Simulation summary

formula; space group; system; measured; method; remark; result
C8O4Te2; Pca21; -; -; TASK; -; effective mass of electrons 2.60 m_e
TiSSe; -; 2D sheet, +4% in-plane uniaxial strain perpendicular to the shortest lattice vector; -; GFN1-xTB (tight binding); without LO-TO splitting; maximum zone-center phonon frequency (no LO-TO splitting) 297 1/cm
K3RbPbP2; R3m, no. 160; -; -; PET-MAD-S 1.6 (machine-learned potential); -; volume 39.0 Å³/atom
MnPb3S2Te2; R-3m, no. 166; -; -; PET-OMat-S (machine-learned potential); without LO-TO splitting; maximum zone-center phonon frequency (no LO-TO splitting) 225 1/cm
Sc4TeS2; Cmcm, no. 63; +0.5% (010) biaxial strain; -; PBEsol; -; volume 19.8 Å³/atom
Te2O3F2; P-1, no. 2; +3.6% uniaxial strain parallel to [100]; -; r²SCANh; -; "threshold energy for strong absorption (10 per micrometer) 4.864 eV; reflectance at 589 nm 11.69 %; refractive index at 589 nm 2.039; extinction coefficient k at 589 nm 0.000; refractive index at 193 nm 2.112; extinction coefficient k at 193 nm 1.145"
NbMoN2; P-6m2, no. 187; -; -; PET-OMat-S (machine-learned potential); -; incompressibility 328 GPa
AgZn5; F-43m; -; -; LAK; doubtful: it includes the strain energy of another functional's geometry; E − E(P-62m) 48.98 meV atom⁻¹
Ti2SiCrC4; P3m1, no. 156; using the Ti2SiMoC4 cell parameters; -; PBEsol; -; "elastic stiffness c13 92.35 GPa; elastic stiffness c33 272.9 GPa; elastic stiffness c44 37.19 GPa; largest local spin magnetic moment μ_spin 1.534 μ_B; ν (Hill average) 0.328; isotropic aggregate VP 7.888 km/s"
Zn2Si2PSb2As; C2, no. 5; +1.5% (001) biaxial strain; -; HSE06; -; "theoretical minimum direct energy gap 0.989 eV; elastic strain energy 4.081 meV atom⁻¹; ⟨σ∥⟩ (tension positive) 1.897 GPa"
CSe2 (carbon diselenide); P4_2/mnm, no. 136; P = 4 GPa; -; DD-RSH-CAM; -; theoretical band gap 2.28 eV
SrCo2GeP; Fmm2, no. 42; Fmm2 ordering; -; LDA; doubtful: it includes the strain energy of another functional's geometry; formation energy per atom -0.74 eV/atom
Ti5Cu3; P4/mmm, no. 123; -; -; HSE06; -; volume 15.1 Å³/atom
Y2InGaAl3P7; Cm; -; -; PET-OMat-S+D3(BJ) (machine-learned potential); -; volume 23.4 Å³/atom
LaZn2GeP; Cmcm; -; -; v2-sregTM; -; theoretical band gap 0.00 eV
Cd5Hg2Te7; R3m, no. 160; -; -; TM; doubtful: it includes the strain energy of another functional's geometry; formation energy per atom -0.25 eV/atom
TiVMo2O6; R3; +2% uniaxial strain along [0001]; -; r2SCAN; doubtful; "spin polarisation in the vicinity of the Fermi level -36.35 %; elastic strain energy 2.305 meV atom⁻¹"
BiInF6; R-3, no. 148; -; -; GAM; doubtful: it relaxed to a cell whose proportions differ from the given one's by over 8%; theoretical band gap 4.30 eV
HfTiZrS3Se3; R3, no. 146; -; -; SevenNet-l3i5+D3(BJ) (machine-learned potential); -; formation energy per atom -1.41 eV/atom
PdO2F2; P-1; +0.8% biaxial strain in the (100) plane; -; r²SCAN+D3(BJ); -; "cell parameter a 4.650 angstrom; b lattice parameter 5.445 angstrom; unit cell dimension c 5.696 angstrom; density ρ 4.703 g/cc; average nearest-neighbor distance 1.713 angstrom; min. O–1NN distance 1.292 angstrom"
C20H14S2; P2_1/c, no. 14; -; -; DD-RSH-CAM; -; theoretical band gap 2.75 eV
Au2CoSn; P4/mmm, no. 123; -; -; r2SCAN; doubtful: it relaxed to a cell whose proportions differ from the given one's by over 8%; volume 17.9 Å³/atom
Ti3Pd4; I4/mmm; -; -; GAM; -; formation energy per atom -0.43 eV/atom
Cd2SeTe; Pmmn, no. 59; -; -; OFR2; -; electronic density of states near the Fermi level (within about 0.2 eV) 0.271 states/eV per atom
Sc3Ni2Cd; P4/mmm, no. 123; -; -; HSE06; without LO-TO splitting; maximum zone-center phonon frequency (no LO-TO splitting) 284 1/cm
Ga8TeSe4S3; P3m1, no. 156; -1.6% (0001) biaxial strain; -; evGW0@r²SCAN; -; theoretical minimum direct energy gap 1.543 eV
CrFe2Ru; I-4m2, no. 119; -; -; PET-OMat-S (machine-learned potential); -; formation energy per atom 0.10 eV/atom
AlPS2Se2; P1; -; -; r2SCAN; -; formation energy per atom -0.59 eV/atom
Ba2Pt2Au2BiAsSn2; Pm, no. 6; -; -; r2SCAN; -; formation energy per atom -0.77 eV/atom
Zn3V2O8 (trizinc divanadate); C2/m, no. 12; -; Zn3V2O8 (Cmce): density 5000 kg/m³; HSE06; -; "density ρ 4.325 g/cc; average nearest-neighbor distance 1.757 angstrom; cell parameter a 10.63 angstrom; b lattice parameter 5.737 angstrom; unit cell dimension c 5.400 angstrom; cell angle beta (conventional cell) 96.36 deg"
Li3CrO3H3; R3; on the lattice of Li3MoO3H3; -; r2SCAN; doubtful; direction-averaged hole mass mh (harmonic mean) 3.927 m_e
GeBi2Te4; I-4m2, no. 119; -; GeBi2Te4 (R-3m): formation enthalpy -114 kJ/mol, or -0.169 eV/atom; r2SCAN; -; formation energy per atom -0.06 eV/atom